When a freestanding 1.21-nm-thick (110)-oriented thin film of NiAl in Pm3̄m, cubic (6 atomic layers, with 8.6 O atoms/nm² adsorbed in an ordered layer on the top face) is calculated with RPBE on rescaled r2SCAN geometries (remark: this method missed its lab check on elements' work functions), the work function (mean of the top and bottom faces) is 5.05 eV.

When Zr₄CuP in P4/mcc, tetragonal (r2SCAN structure) is calculated with r2SCAN + Boltzmann transport with a constant mean free path (remark: this method missed its lab check; the bands' parts of the mean Hall coefficient nearly cancel, so unequal scattering could change even its sign), the ordinary weak-field Hall coefficient at 295 K (negative if electron-like) (field along a) is 1.45 ×10⁻¹⁰ m³/C, the ordinary weak-field Hall coefficient at 295 K (negative if electron-like) (field along c) is 1.29 ×10⁻¹⁰ m³/C and the ordinary weak-field Hall coefficient at 295 K (negative if electron-like) (averaged over directions) is 1.40 ×10⁻¹⁰ m³/C.

When rearranged F-containing amorphous Al₂O₃ after adsorption of 0.9 HF/nm² (1.11 nm² cell) is calculated with r2SCAN+rVV10 (remark: a rebuilt layer, which a real surface needn't reach; from a provisional projection; one patch of a glass that a learned potential made), the mean H-O ICOHP (added H bonded to 1 O) is -9.12 eV and the mean H-O bond order ICOBI (added H bonded to 1 O) is 0.73.

We ran r2SCAN+rVV10 with HSE06 band edges on a Ge dopant on a Te site in rhombohedral Sb₂Te₃ (on the 6c site with 3 Sb neighbours at a mean 3.00 Å, in the growth that favours it most, with chemical potentials relative to the elements of 0 eV for Ge and -0.22 eV for Te) (remark: an unsure finite-size correction; not checked against measurements) and found that its formation energy with Fermi level at valence band top (charge -2) is 1.12 eV and its formation energy with Fermi level in mid gap is 0.69 eV.

When a Cl dopant on a C site in 4H-SiC in P6₃mc, hexagonal (4H polytype, hexagonal (h) C site, charge +3, no free-carrier scattering, 1e20 defects/cm³) is calculated with HSE06 (partly with r2SCAN force constants) + T-matrix and Boltzmann transport (remark: the same calculation in r2SCAN missed its lab check on dopants that give free carriers; from a small supercell, whose images affect the defect strongly), the mean phonon-defect scattering rate from the mass change alone (2 THz) is 0.052 ns⁻¹, the mean phonon-defect scattering rate from the mass change alone (3 THz) is 0.28 ns⁻¹, the mean phonon-defect scattering rate from the mass change alone (4 THz) is 1.0 ns⁻¹, the mean phonon-defect scattering rate from the mass change alone (6 THz) is 8.0 ns⁻¹, the mean phonon-defect scattering rate from the mass change alone (8 THz) is 47 ns⁻¹ and the mean phonon-defect scattering rate from the mass change alone (12 THz) is 22 ns⁻¹.

We ran r2SCAN+rVV10 on polar orthorhombic (Pca21) ZrO2 with Y on 12.5% of the cation sites and F on 6.25% of the anion sites (stress-free, one quasi-random Zr28Y4O60F4 cell) (remark: not checked against measurements) and found that its lattice constant a is 5.296 Å, its lattice constant b is 5.101 Å and its lattice constant c is 5.137 Å.

We ran rev-vdW-DF2 on r2SCAN+rVV10 geometries on one Se atom on free-standing pristine hexagonal bilayer SiO2 (at the transition state for passing through) and found that its net spin moment is 2 μB.

When an isolated pair of neutral Ne and Cd atoms (lowest electronic state found, classical scattering by the repulsive part of the potential, Cd striking Ne at rest, by laboratory energy) is calculated with scalar-relativistic r2SCAN (remark: not checked against measurements), the nuclear stopping cross section (at 657 eV) is 583 eV Å², the nuclear stopping cross section (at 1971 eV) is 1010 eV Å², the nuclear stopping cross section (at 6571 eV) is 1660 eV Å² and the nuclear stopping cross section (at 19712 eV) is 2330 eV Å².